Task: estimate the r2SCAN+rVV10 with HSE06 band edges result for the MgAl$_2$S$_4$/Sb$_2$Te$_3$ vdW heterojunction.
Answer: conduction band offset (top layer relative to the bottom layer) 1.504 eV

Q: What does r2SCAN+rVV10 with HSE06 band edges give for the HfSe$_3$/phosphorene vdW heterojunction?
A: The conduction band offset (top layer relative to the bottom layer) is -0.825 eV.

Task: estimate the r2SCAN+rVV10 with HSE06 band edges result for the W$_{0.75}$Mo$_{0.25}$Se$_2$/MoSeS vdW heterojunction.
Answer: conduction band offset (top layer relative to the bottom layer) 0.731 eV

Q: What does r2SCAN+rVV10 with HSE06 band edges give for the ZrSeS/W$_{0.25}$Mo$_{0.75}$S$_2$ vdW heterojunction?
A: The conduction band offset (top layer relative to the bottom layer) is -0.749 eV.

Task: estimate the r2SCAN+rVV10 with HSE06 band edges result for the MoSSe/PtSeTe vdW heterojunction.
Answer: conduction band offset (top layer relative to the bottom layer) 0.096 eV

Q: What does r2SCAN+rVV10 with HSE06 band edges give for the In2Se3-tet/PtSeTe vdW heterojunction?
A: The conduction band offset (top layer relative to the bottom layer) is -0.267 eV.

Q: What does r2SCAN+rVV10 with HSE06 band edges give for MoSeTe on MoSe2?
A: The conduction band offset (top layer relative to the bottom layer) is 0.365 eV.

Q: What does r2SCAN+rVV10 with HSE06 band edges give for the MgAl$_2$Se$_4$/MoTeS vdW heterojunction?
A: The conduction band offset (top layer relative to the bottom layer) is 1.433 eV.

Task: estimate the r2SCAN+rVV10 with HSE06 band edges result for the W$_{0.5}$Mo$_{0.5}$Te$_2$/PtSeS vdW heterojunction.
Answer: conduction band offset (top layer relative to the bottom layer) 0.821 eV

Q: What does r2SCAN+rVV10 with HSE06 band edges give for the PtSSe/W$_{0.5}$Mo$_{0.5}$S$_2$ vdW heterojunction?
A: The conduction band offset (top layer relative to the bottom layer) is 0.079 eV.

Task: estimate the r2SCAN+rVV10 with HSE06 band edges result for the HfSeS/W$_{0.5}$Mo$_{0.5}$Se$_2$ vdW heterojunction.
Answer: conduction band offset (top layer relative to the bottom layer) -1.018 eV

Q: What does r2SCAN+rVV10 with HSE06 band edges give for the In2Se3-tet/SnSe vdW heterojunction?
A: The conduction band offset (top layer relative to the bottom layer) is -0.808 eV.